When the etch step (*O)3Si(OH) + HF(g) + MeOH(g) → (*O)3SiF + CH3OH(g) + H2O(g) (HF replacing OH, with MeOH as the proton's relay) on amorphous SiO<sub>2</sub> surface bearing 4.1 OH per square nanometre (site with one Si atom initially bonded to four O atoms (1.59, 1.61, 1.64, 1.65 Å), 1.45 nm² surface cell) is calculated with transition-state theory on ωB97M-V//r²SCAN+rVV10 with a CCSD(T) cluster correction (remark: r2SCAN+rVV10 missed its lab check on barriers; one patch of a glass that a learned potential made; one site of one small amorphous model; the products lie above the transition state; the surface is metastable, as it has a lower form), the log10 of the first-order rate constant in s⁻¹ for reaction of the adsorbed reactant at 25 °C is -5.8, the log10 of the first-order rate constant in s⁻¹ for reaction of the adsorbed reactant at 250 °C is 1.8 and the log10 of the first-order rate constant in s⁻¹ for reaction of the adsorbed reactant at 600 °C is 5.8.
When the etch step (*Ge)GeF3 + HF(g) + H2O(g) → *GeH + GeF4(g) + H2O(g) (HF breaking the last Ge-Ge back bond, with H2O as the proton's relay; once the site has reacted with 2 HF) on dimerized Ge(100)-(2×1) with one terminal Ge-H bond per dimer atom (simulation box with 1.28 nm² in-plane area) is calculated with transition-state theory on RPBE//r²SCAN+rVV10 (remark: r2SCAN+rVV10 missed its lab check on barriers), the base-10 logarithm of the first-order rate constant in s⁻¹ for reaction of the adsorbed reactant at 25 °C is -30.7, the base-10 logarithm of the first-order rate constant in s⁻¹ for reaction of the adsorbed reactant at 250 °C is -13.0 and the base-10 logarithm of the first-order rate constant in s⁻¹ for reaction of the adsorbed reactant at 600 °C is -3.5.
We ran transition-state theory on HSE06-D3(BJ)//r²SCAN+rVV10 on the etch step (*Ge)2(*SiH)SiF + HF(g) + H2O(g) → (*Ge)2SiF2 + *SiH2 + H2O(g) (HF breaking the Si-Si dimer bond, with H2O as the proton's relay; Ge in place of two of the site's Si neighbours) on Si(100)(2×1)-H, one H atop each dimer atom (periodic surface cell, 1.18 nm² in area) (remark: r2SCAN+rVV10 missed its lab check on barriers) and found that its log10 of the first-order rate constant in s⁻¹ for reaction of the adsorbed reactant at 25 °C is -6.1, its log10 of the first-order rate constant in s⁻¹ for reaction of the adsorbed reactant at 250 °C is 1.3 and its log10 of the first-order rate constant in s⁻¹ for reaction of the adsorbed reactant at 600 °C is 5.1.
We ran transition-state theory on HSE06-D3(BJ)//r²SCAN+rVV10 on the etch step (*Si)SiCl3 + *Ge-Cl → *Si-*Ge + SiCl4(g) (SiCl4 leaving, with a neighbour's Cl; once the site has reacted with 2 Cl2) on Si0.5Ge0.5(100)-(2×1), with one Cl on each dimer atom (1.22 nm² cell) (remark: r2SCAN+rVV10 missed its lab check on barriers; includes the strain of a crowded layer; one random arrangement of the alloy) and found that its log10 of the first-order rate constant k (s⁻¹) for crossing the barrier at 25 °C is 4.1, its log10 of the first-order rate constant k (s⁻¹) for crossing the barrier at 250 °C is 7.9 and its log10 of the first-order rate constant k (s⁻¹) for crossing the barrier at 600 °C is 10.0.
When the etch step (*N)2SiF2 + HF(g) + H2O(g) → (*N)SiF3 + *NH + H2O(g) (HF breaking the Si-N back bond, with H2O as the proton's relay; once the site has reacted with 1 HF) on a-Si<sub>3</sub>N<sub>4</sub> surface model with 4.3 NH<sub>2</sub> sites and 4.3 NH sites per nm² (central Si with r(Si–F) = 1.59, 1.61 Å and r(Si–N) = 1.73, 1.75 Å before reaction, scissile bond 1.73 Å, A<sub>cell</sub> = 1.16 nm²) is calculated with transition-state theory on HSE06-D3(BJ)//r²SCAN+rVV10 (remark: r2SCAN+rVV10 missed its lab check on barriers; its edge-sharing tetrahedra may be unusually reactive; one patch of a glass that a learned potential made; one site of one small amorphous model; the surface is metastable, as it has a lower form), the base-10 logarithm of the first-order rate constant in s⁻¹ for reaction of the adsorbed reactant at 25 °C is -12.4, the base-10 logarithm of the first-order rate constant in s⁻¹ for reaction of the adsorbed reactant at 250 °C is -2.2 and the base-10 logarithm of the first-order rate constant in s⁻¹ for reaction of the adsorbed reactant at 600 °C is 3.1.
When the etch step CH3Cl(g) → CH3 (on 1 Ir) + Cl (on 1 Ir) (CH3Cl breaking its C-Cl bond) on adsorbate-free IrO<sub>2</sub>(110) (periodic surface cell, 1.20 nm² in area) is calculated with transition-state theory on r²SCAN+rVV10 (remark: not checked against measurements), the log10 of the first-order rate constant in s⁻¹ for reaction of the adsorbed reactant at 25 °C is -1.2, the log10 of the first-order rate constant in s⁻¹ for reaction of the adsorbed reactant at 250 °C is 4.4 and the log10 of the first-order rate constant in s⁻¹ for reaction of the adsorbed reactant at 600 °C is 7.5.
We ran transition-state theory on rev-vdW-DF2//r²SCAN+rVV10 on the reaction N-H* + WF6 → N-WF5* + HF (first ligand exchange) on NH<sub>2</sub>- and H-covered AlN(10-10), each outermost Al bearing one NH<sub>2</sub> and each outermost N one H (slab model with a 0.93 nm² lateral cell) (remark: r2SCAN+rVV10 missed its lab check on barriers; other bonds change too) and found that its log₁₀ of the first-order rate constant for reaction from the adsorbed state, in s⁻¹, at 400 °C is 8.3.
When the reaction Si3H8(g) + H* → SiH3* + Si2H6(g) (exchange with a surface group; the molecule's Si atom gives one of its own H atoms to the leaving group, and takes the surface's) at a surface Si atom on H-covered Si<sub>0.75</sub>Ge<sub>0.25</sub>(001)-2×1, coherently strained to Si (−1.0% in-plane strain) (slab model with a 2.36 nm² lateral cell) is calculated with transition-state theory on HSE06-D3(BJ)//r²SCAN+rVV10 (remark: not checked against measurements; one random arrangement of the alloy), the log₁₀ of the first-order rate constant for reaction from the adsorbed state, in s⁻¹, at 800 °C is 4.0 and the log₁₀ of the first-order rate constant for reaction from the adsorbed state, in s⁻¹, at 1000 °C is 5.5.
When the etch step *NiF + *F → NiF2(g) (the Ni is an adatom, and takes F from the terrace) on NiAl(110), terrace coverage 1.1 F/nm² (periodic surface cell, 0.92 nm² in area) is calculated with transition-state theory on RPBE//r²SCAN+rVV10 (remark: not checked against measurements; the products lie above the transition state; the saddle may be that of another motion), the log10 of the first-order rate constant k (s⁻¹) for crossing the barrier at 25 °C is 10.0, the log10 of the first-order rate constant k (s⁻¹) for crossing the barrier at 250 °C is 11.1 and the log10 of the first-order rate constant k (s⁻¹) for crossing the barrier at 600 °C is 11.6.
When the etch step *AuF2 + *F → AuF3(g) (the Au is an adatom, and takes F from the terrace) on Au(111) with its terrace covered by 0.9 F per nm² (periodic surface cell, 1.16 nm² in area) is calculated with transition-state theory on rev-vdW-DF2//r²SCAN+rVV10 (remark: not checked against measurements; the products lie above the transition state), the log10 of the first-order rate constant k (s⁻¹) for crossing the barrier at 25 °C is -0.7, the log10 of the first-order rate constant k (s⁻¹) for crossing the barrier at 250 °C is 4.9 and the log10 of the first-order rate constant k (s⁻¹) for crossing the barrier at 600 °C is 7.8.
When the reaction SiH2Cl2(g) → SiHCl2* + H* (dissociative adsorption; SiHCl2 goes to the As atom and H to the Si atom) at the two atoms of one dimer (bare Si and bare As) on clean Si(001)-(2×1) (slab model with a 2.36 nm² lateral cell) is calculated with transition-state theory on r²SCAN+rVV10 (remark: this method missed its lab check on barriers), the log₁₀ of the first-order rate constant for reaction from the adsorbed state, in s⁻¹, at 800 °C is 8.4 and the log₁₀ of the first-order rate constant for reaction from the adsorbed state, in s⁻¹, at 1000 °C is 8.9.
We ran transition-state theory on HSE06-D3(BJ)//r²SCAN+rVV10 on the reaction O-Hf(NEtMe)3* + H2O → O-Hf(NEtMe)2(OH)* + HNEtMe (co-reactant's ligand exchange; following O-H* + Hf(NEtMe)4 → O-Hf(NEtMe)3* + HNEtMe; the grafted Hf is bonded to one O and two OH of the surface) on hydroxylated α-Al2O3(0001), with 15.3 bridging OH per nm² (1.37 nm² cell) (remark: r2SCAN+rVV10 missed its lab check on barriers) and found that its log₁₀ of the first-order rate constant for reaction from the adsorbed state, in s⁻¹, at 300 °C is 6.0 and its log₁₀ of the first-order rate constant for reaction from the adsorbed state, in s⁻¹, at 400 °C is 7.0.
When the reaction OMe* + H* → MeOH (ligand's removal by adsorbed hydrogen; following MeOH → OMe* + H*) on pristine Ir(111) surface (slab model with a 1.02 nm² lateral cell) is calculated with transition-state theory on rev-vdW-DF2//r²SCAN+rVV10 (remark: not checked against measurements), the log10 k<sub>IS</sub>→TS (k in s⁻¹, IS = start of the path) at 100 °C is 7.5, the log10 k<sub>IS</sub>→TS (k in s⁻¹, IS = start of the path) at 200 °C is 8.6, the log10 k<sub>IS</sub>→TS (k in s⁻¹, IS = start of the path) at 300 °C is 9.4 and the log10 k<sub>IS</sub>→TS (k in s⁻¹, IS = start of the path) at 400 °C is 9.9.
When the etch step HF(g) → F (on 1 Ga) + H (on 1 O) (HF splitting its H-F bond, starting over Ga and O) on amorphous InGaZnO<sub>4</sub> surface bearing 6.9 OH per square nanometre (periodic surface cell, 1.16 nm² in area) is calculated with transition-state theory on rev-vdW-DF2//r²SCAN+rVV10 (remark: not checked against measurements; one patch of a glass that a learned potential made; the surface is metastable, as it has a lower form), the log10 of the first-order rate constant in s⁻¹ for reaction of the adsorbed reactant at 25 °C is 7.8, the log10 of the first-order rate constant in s⁻¹ for reaction of the adsorbed reactant at 250 °C is 9.9 and the log10 of the first-order rate constant in s⁻¹ for reaction of the adsorbed reactant at 600 °C is 11.0.
When the etch step *OH + *OH → *O + H2O(g) (H2O forming from OH and a neighbouring OH; once the site has reacted with 2 HCl) on wurtzite-type ZnO(10-10), clean surface (periodic surface cell, 1.34 nm² in area) is calculated with transition-state theory on rev-vdW-DF2//r²SCAN+rVV10 (remark: not checked against measurements; the initial surface may have a lower form; the products lie above the transition state), the log10 of the first-order rate constant k (s⁻¹) for crossing the barrier at 25 °C is -14.8, the log10 of the first-order rate constant k (s⁻¹) for crossing the barrier at 250 °C is -2.7 and the log10 of the first-order rate constant k (s⁻¹) for crossing the barrier at 600 °C is 3.7.
We ran transition-state theory on HSE06-D3(BJ)//r²SCAN+rVV10 on the ligand transfer F* + Hhfac → hfac* + HF, which hands hfac to a top Hf atom (originally bonded to 6 F) on HfF<sub>4</sub> (100) (periodic surface cell, 1.52 nm² in area) (remark: r2SCAN+rVV10 missed its lab check on barriers; the products lie above the transition state) and found that its log10 of the first-order rate constant in s⁻¹ for reaction of the adsorbed reactant at 150 °C is 6.3, its log10 of the first-order rate constant in s⁻¹ for reaction of the adsorbed reactant at 250 °C is 7.5 and its log10 of the first-order rate constant in s⁻¹ for reaction of the adsorbed reactant at 350 °C is 8.4.
We ran transition-state theory on rev-vdW-DF2//r²SCAN+rVV10 on the reaction N (adatom) + As (top layer) → N (top layer) + As (adatom) (an adatom's exchange into the top layer) on clean InAs(110) surface (slab model with a 1.57 nm² lateral cell) (remark: not checked against measurements) and found that its lg(k/s⁻¹), intermediate → TS, at 400 °C is 6.3, its lg(k/s⁻¹), intermediate → TS, at 550 °C is 7.4 and its lg(k/s⁻¹), intermediate → TS, at 700 °C is 8.2.
When the reaction O-H* + AlEt3 → O-AlEt2* + C2H6 (first ligand exchange) on hydroxylated monoclinic HfO2(-111), with 2.3 terminal OH and 2.3 bridging OH per nm² (1.31 nm² cell) is calculated with transition-state theory on HSE06-D3(BJ)//r²SCAN+rVV10 (remark: r2SCAN+rVV10 missed its lab check on barriers; other bonds change too), the log₁₀ of the first-order rate constant for reaction from the adsorbed state, in s⁻¹, at 100 °C is 6.8, the log₁₀ of the first-order rate constant for reaction from the adsorbed state, in s⁻¹, at 200 °C is 8.1, the log₁₀ of the first-order rate constant for reaction from the adsorbed state, in s⁻¹, at 300 °C is 8.8 and the log₁₀ of the first-order rate constant for reaction from the adsorbed state, in s⁻¹, at 400 °C is 9.4.
We ran transition-state theory on RPBE//r²SCAN+rVV10 on the reaction Zn (adatom) + Al (top layer) → Zn (top layer) + Al (adatom) (an adatom's exchange into the top layer) on clean AlN(10-10) surface (slab model with a 1.23 nm² lateral cell) (remark: not checked against measurements) and found that its base-10 logarithm of the barrier-crossing rate constant in s⁻¹ at 1100 °C is 4.8, its base-10 logarithm of the barrier-crossing rate constant in s⁻¹ at 1350 °C is 6.0 and its base-10 logarithm of the barrier-crossing rate constant in s⁻¹ at 1600 °C is 7.0.
When the reaction Si (adatom) + In (top layer) → Si (top layer) + In (adatom) (an adatom's exchange into the top layer) on clean InP(110) (1.47 nm² cell) is calculated with transition-state theory on rev-vdW-DF2//r²SCAN+rVV10 (remark: not checked against measurements), the base-10 logarithm of the barrier-crossing rate constant in s⁻¹ at 400 °C is 10.9, the base-10 logarithm of the barrier-crossing rate constant in s⁻¹ at 550 °C is 11.2 and the base-10 logarithm of the barrier-crossing rate constant in s⁻¹ at 700 °C is 11.4.
When the reaction Cl* + H* → HCl(g) (recombinative desorption) at neighbouring atoms of two dimers in one row (Ge-Cl and Ge-H) on otherwise clean Ge(001)-2×1, with one Sn atom as the first atom's partner in its dimer (2.56 nm² cell) is calculated with transition-state theory on rev-vdW-DF2//r²SCAN+rVV10 (remark: r2SCAN+rVV10 missed its lab check on barriers; the products lie above the transition state), the base-10 logarithm of the barrier-crossing rate constant in s⁻¹ at 300 °C is 2.9, the base-10 logarithm of the barrier-crossing rate constant in s⁻¹ at 400 °C is 4.4 and the base-10 logarithm of the barrier-crossing rate constant in s⁻¹ at 500 °C is 5.5.
When the reaction CH3* + H* → CH4(g) (recombinative desorption) at the two atoms of one dimer (Ga-CH3 and P-H) on otherwise clean GaP(001)-2×4 with mixed dimers (2.36 nm² cell) is calculated with transition-state theory on r²SCAN+rVV10 (remark: this method missed its lab check on barriers; a higher saddle may lie on the way; the surface rearranged as it relaxed), the base-10 logarithm of the barrier-crossing rate constant in s⁻¹ at 400 °C is 1.5, the base-10 logarithm of the barrier-crossing rate constant in s⁻¹ at 550 °C is 3.6 and the base-10 logarithm of the barrier-crossing rate constant in s⁻¹ at 700 °C is 5.1.
We ran transition-state theory on RPBE//r²SCAN+rVV10 on the etch step *NbCl3 + *Cl → NbCl4(g) (the Nb is an adatom, and takes Cl from the terrace) on Nb(110) with its terrace covered by 0.8 Cl per nm² (periodic surface cell, 1.23 nm² in area) (remark: not checked against measurements; a higher saddle may lie on the way; the products lie above the transition state) and found that its log10 of the first-order rate constant k (s⁻¹) for crossing the barrier at 25 °C is 5.7, its log10 of the first-order rate constant k (s⁻¹) for crossing the barrier at 250 °C is 8.6 and its log10 of the first-order rate constant k (s⁻¹) for crossing the barrier at 600 °C is 10.2.
When the etch step *TiCl3 + *Cl → TiCl4(g) (the Ti is an adatom, and takes Cl from the terrace) on Ti(0001) with 5.1 Cl per nm² on its terrace (1.19 nm² cell) is calculated with transition-state theory on rev-vdW-DF2//r²SCAN+rVV10 (remark: not checked against measurements; its electronic state is in doubt; r2SCAN+rVV10's magnetism here may be an artefact; the products lie above the transition state), the log10 of the first-order rate constant k (s⁻¹) for crossing the barrier at 25 °C is 4.9, the log10 of the first-order rate constant k (s⁻¹) for crossing the barrier at 250 °C is 8.4 and the log10 of the first-order rate constant k (s⁻¹) for crossing the barrier at 600 °C is 10.3.